Simulation summary

Formula; Symmetry; Case; experimental value; Functional; Calculated band gap [eV]
ScIr2Ga4; R-3m; (0001) surface, 6.9 Å film; -; PBEsol; 0.00
CaCuO2; Cmmm; (110) surface, 13.5 Å film; bulk CaCuO2 (P4/mmm): band gap 1.5 eV; r2SCAN+D3(BJ)-ATM; 0.00
beta-OsP4; P-1; (001) surface, 4.7 Å film; bulk OsP4 (h, triclinic, P-1): band gap 0.6 eV (powder, 450 to 500 K, thermal gap, twice the resistivity activation energy, resistivity vs temperature); r²SCAN; 0.00
AlAs2InORb2; P1, #1; -; -; r²SCAN; 1.69
In3Te; R-3m; -; -; PBEsol; 0.00
V-W compound V4W3; I4/mmm, #139; (001) slab, 10.6 Å film; -; v2-sregTM; 0.00
AlAsGaP; I-4m2, #119; -; -; PBEsol; 0.00
Ti-Cu compound TiCu4; Pnma, #62; (100) slab, 6.7 Å film; -; HISS; 0.00
In4Cu4Bi3Sb; P-43m; -; -; PBEsol; 0.00
Zr-W-Zn compound Zr4WZn3; P4/mmm, #123; -; -; HSE06; 0.00
magnesium nickel fluoride MgNi3F8; R-3m, #166; 2D sheet, 2 layers; -; r2SCAN+rVV10; 3.15
Cd3Mg2S3Se2; Imm2, #44; (100) slab, 8.3 Å film; -; HISS; 3.17
calcium ruthenium cobalt silicide CaRuCoSi2; I-4m2, #119; -; -; HSE06; 0.00
Ba2ZnSn; Fm-3m; (110) surface, 5.8 Å film; -; sX-LDA; 0.00
AlAs5Ga4InN; P3, #143; -; -; MS2; 0.00
zirconium copper germanide ZrCuGe; P4/nmm, #129; -; -; HSE06; 0.00
InGa3N3As; Cm; (010) surface, 3.5 Å film; -; HISS; 3.40
Ti2Co2Cu; P4/mbm; (100) surface, 13.3 Å film; -; r²SCAN; 0.00
Ir-Ag-Cu-Al compound IrAg2CuAl4; P3m1, #156; (11-20) slab, 4.2 Å film; -; HSE06; 0.00
Ca3ZnAl3Ge2; P-62m; (10-10) surface, 18.1 Å film; -; optB88-vdW; 0.00
TaCu2Al; P4mm; (110) surface, 8.0 Å film; -; PBEsol; 0.00
Sr-Sn compound Sr2Sn; -; (001) surface slab, about 10 Å thick; -; HISS; 0.47
Nb-Rh-Pt compound NbRhPt3; Cmcm, #63; (001) slab, 3.9 Å film; -; HSE06; 0.00
tungsten molybdenum oxide WMoO6; Pm, #6; -; -; HSE06@PBE; 3.12